| formula | system | theory | remark | result |
|---|---|---|---|---|
| an adlayer of NH3 on Si-terminated TiSi(210) (axes b < c < a) | 0.97 nm² cell | harmonic free energies on RPBE//rev-vdW-DF2 | not checked against measurements; rough, and ignores reactions | equilibrium adsorbate coverage at 200 °C, p(NH3) = 10 Pa 0.0 per nm²; equilibrium adsorbate coverage at 300 °C, p(NH3) = 10 Pa 0.0 per nm²; equilibrium adsorbate coverage at 400 °C, p(NH3) = 10 Pa 0.0 per nm² |
| atomic F adlayer on Cu(111) | surface cell area 0.9 nm² | harmonic free energies on RPBE//rev-vdW-DF2 | rough, and ignores reactions | equilibrium adsorbate coverage at 200 °C, p(F2) = 10 Pa 13.3 per nm²; equilibrium adsorbate coverage at 300 °C, p(F2) = 10 Pa 13.3 per nm²; equilibrium adsorbate coverage at 400 °C, p(F2) = 10 Pa 13.3 per nm² |
| adsorbate layer of CO on Mo5Si3(110) with Si termination | surface cell area 1.01 nm² | harmonic free energies on rev-vdW-DF2 | not checked against measurements; rough, and ignores reactions | equilibrium adsorbate coverage at 200 °C, p(CO) = 10 Pa 4.0 per nm²; equilibrium adsorbate coverage at 300 °C, p(CO) = 10 Pa 1.0 per nm²; equilibrium adsorbate coverage at 400 °C, p(CO) = 10 Pa 1.0 per nm² |
| NO* adlayer on Ni–Si-terminated NiSi(010) (cell axes b < a < c) | surface cell area 1.16 nm² | harmonic free energies on RPBE//rev-vdW-DF2 | not checked against measurements; rough, and ignores reactions | equilibrium adsorbate coverage at 200 °C, p(NO) = 10 Pa 3.5 per nm²; equilibrium adsorbate coverage at 300 °C, p(NO) = 10 Pa 3.5 per nm²; equilibrium adsorbate coverage at 400 °C, p(NO) = 10 Pa 3.5 per nm² |
| NH3-covered Si/Ti-terminated Ti5Si3(0001) | surface cell area 1.44 nm² | harmonic free energies on optB88-vdW//rev-vdW-DF2 | not checked against measurements; rough, and ignores reactions | equilibrium adsorbate coverage at 200 °C, p(NH3) = 10 Pa 0.7 per nm²; equilibrium adsorbate coverage at 300 °C, p(NH3) = 10 Pa 0.0 per nm²; equilibrium adsorbate coverage at 400 °C, p(NH3) = 10 Pa 0.0 per nm² |
| Si-terminated MnP-type RhSi(011) with an adlayer of PF3 (axes b < a < c) | surface cell area 1.58 nm² | harmonic free energies on r2SCAN+rVV10//rev-vdW-DF2 | not checked against measurements; rough, and ignores reactions | equilibrium adsorbate coverage at 200 °C, p(PF3) = 10 Pa 2.5 per nm²; equilibrium adsorbate coverage at 300 °C, p(PF3) = 10 Pa 0.0 per nm²; equilibrium adsorbate coverage at 400 °C, p(PF3) = 10 Pa 0.0 per nm² |
| layer of surface-bound Cl atoms on (021)-oriented ZrSi2 with silicon termination (unit cell with c < a < b) | surface cell area 0.92 nm² | harmonic free energies on RPBE//rev-vdW-DF2 | not checked against measurements; rough, and ignores reactions; a lower bound, as no denser layer was counted | equilibrium adsorbate coverage at 200 °C, p(Cl2) = 10 Pa 9.8 per nm²; equilibrium adsorbate coverage at 300 °C, p(Cl2) = 10 Pa 9.8 per nm²; equilibrium adsorbate coverage at 400 °C, p(Cl2) = 10 Pa 9.8 per nm² |
| atomic N adlayer on Ir(111) | surface cell area 1.03 nm² | harmonic free energies on RPBE//rev-vdW-DF2 | rough, and ignores reactions | equilibrium adsorbate coverage at 200 °C, p(N2) = 10 Pa 0.0 per nm²; equilibrium adsorbate coverage at 300 °C, p(N2) = 10 Pa 0.0 per nm²; equilibrium adsorbate coverage at 400 °C, p(N2) = 10 Pa 0.0 per nm² |
| adsorbate layer of PF3 on NiAl(100) with Al termination | surface cell area 1.0 nm² | harmonic free energies on RPBE//rev-vdW-DF2 | not checked against measurements; rough, and ignores reactions; a lower bound, as no denser layer was counted | equilibrium adsorbate coverage at 200 °C, p(PF3) = 10 Pa 3.0 per nm² |
| NH3 adsorbate layer on the mixed Mo–N termination of β-Mo2N(001) | surface cell area 1.08 nm² | harmonic free energies on optB88-vdW//rev-vdW-DF2 | not checked against measurements; rough, and ignores reactions | equilibrium adsorbate coverage at 200 °C, p(NH3) = 10 Pa 0.9 per nm²; equilibrium adsorbate coverage at 300 °C, p(NH3) = 10 Pa 0.0 per nm²; equilibrium adsorbate coverage at 400 °C, p(NH3) = 10 Pa 0.0 per nm² |
| atomic oxygen adsorbate layer on the Sc/Si-terminated ScSi(010) slab (bulk cell with c < a < b) | surface cell area 1.16 nm² | harmonic free energies on RPBE//rev-vdW-DF2 | not checked against measurements; rough, and ignores reactions; a lower bound, as no denser layer was counted | equilibrium adsorbate coverage at 200 °C, p(O2) = 10 Pa 16.3 per nm²; equilibrium adsorbate coverage at 300 °C, p(O2) = 10 Pa 16.3 per nm²; equilibrium adsorbate coverage at 400 °C, p(O2) = 10 Pa 16.3 per nm² |
| CO* adlayer on Si–Ti-terminated C54-TiSi2(131) (cell axes a < b < c) | surface cell area 1.11 nm² | harmonic free energies on RPBE//rev-vdW-DF2 | not checked against measurements; rough, and ignores reactions | equilibrium adsorbate coverage at 200 °C, p(CO) = 10 Pa 0.9 per nm²; equilibrium adsorbate coverage at 300 °C, p(CO) = 10 Pa 0.0 per nm²; equilibrium adsorbate coverage at 400 °C, p(CO) = 10 Pa 0.0 per nm² |